First-principles data

r2SCAN+rVV10 run on GeS₂ in non-crystalline form, reaction Ge-S + H2O → Ge-OH + H-S of one molecule with one Ge-S bond, at one 2.14 Å bond picked for a low transition state and for a low product, with the attacked Ge bonded to 3 S, and the leaving S to 2 Ge at an angle of 100° to the bond, in the product (remark: a learned potential made the glass; the attacked bond doesn't fully break) finished: net atomic charge on the attacked Ge (Bader) = 1.68 e, q_Bader(leaving S) = -0.34 e, Bader charge of the oxygen from the molecule = -1.23 e, partial charge (Bader) on the transferred H = 0.07 e
r2SCAN+rVV10 run on amorphous TiO₂ surface with an OH density of 4.1 nm⁻², reaction HfCpCl3 → Hf(C5H5)Cl2* + Cl* (HfCpCl3 = trichloro(cyclopentadienyl)hafnium), supercell area of 1.46 nm² (remark: this method missed its lab check on barriers; one patch of a glass that a learned potential made; the saddle may be that of another motion) finished: barrier height measured from the adsorbed state = 0.39 eV, transition-state energy relative to the separated reactants = -1.43 eV